Computed values

We ran r2SCAN+rVV10 shifted to the HSE06 gap on Rb6HgS4 (space group P6_3mc, #186) and found that its n(0) is 1.96, its high-frequency dielectric constant is 3.86, its real part of the complex refractive index at 589 nm is 2.09, its long-wavelength birefringence is 0.013, its birefringence at a wavelength of 589 nm is 0.015 and its threshold energy for direct absorption of 1 per micrometer is 2.61 eV.
When RbCe(SO4)2·H2O (space group P2_1/c, #14) is calculated with r2SCAN+U, the H 1s orbital occupancy per atom is 0.4, the hydrogen 1s band centre (filled states only, valence band top at zero) is -8.97 eV, the S 3p orbital occupancy per atom is 1.2, the sulfur 3p band centre (filled states only, valence band top at zero) is -8.08 eV, the O 2p orbital occupancy per atom is 4.9 and the oxygen 2p band centre (filled states only, valence band top at zero) is -4.92 eV.
When Nb2Pt3 (space group Immm, #71) is calculated with r2SCAN meta-GGA (remark: metallic, and in good metals electrons carry most of the heat), the bulk-to-shear modulus ratio is 2.31, the longitudinal speed of sound is 4.99 km s⁻¹, the shear sound velocity is 2.61 km s⁻¹, the average speed of sound is 2.92 km s⁻¹, the Debye temperature θ_D is 345 K and the minimum lattice thermal conductivity is 0.89 W/mK.
We ran r2SCAN meta-GGA on YCo2Cu (space group R3m, #160) and found that its magnetic polarization J is 0.47 T and its spin polarization at E_F is -5 %.